According to DFT-r2SCAN, Ta5Al3B (P63/mcm) has a net magnetization of 0.0 μ_B/atom.
At the r2SCAN+rVV10 level, half-Heusler niobium iron antimonide shows a net magnetization of 0.0 μ_B/atom.
According to DFT-r2SCAN, Rb2Ta3Br9 (No. 12) has a net magnetization of 0.0 μ_B/atom.
According to DFT-r2SCAN, ZnScGaO4 (No. 10) has a net magnetization of 0.0 μ_B/atom.
At the r2SCAN+rVV10 level, HgIn4P4S (No. 8) shows a net magnetization of 0.0 μ_B/atom.
According to DFT-r2SCAN, double perovskite Ba2CaOsO6 has a net magnetization of 0.2 μ_B/atom.
At the DFT-r2SCAN level, LaCuOSe (P4/nmm) shows a net magnetization of 0.0 μ_B/atom.
At the r2SCAN+rVV10 level, Li5YS4 (No. 12) shows a net magnetization of 0.0 μ_B/atom.